Computed values

Calculations on HfCuAl (P-6m2) with r²SCAN yield an avg. Bader charge (Hf) of 1.33 e, an avg. Bader charge (Cu) of -1.83 e and an avg. Bader charge (Al) of 0.50 e.